Calculated properties

formula  symmetry  functional  theoretical VBM–CBM gap [eV]
C12H12Br2CuN2O3  P-1  HSE06  3.8